DFT results

Task: estimate the hybrid DFT (HSE06) result for Ti_Ta in Aurivillius-phase calcium bismuth tantalate in Cmc21, no. 36.
Answer: transition level ε(1-/1+) measured from the VBM 0.89 eV, transition level ε(1-/1+) measured down from the CBM 3.36 eV, transition level ε(2-/1-) measured from the VBM 3.94 eV and transition level ε(2-/1-) measured down from the CBM 0.32 eV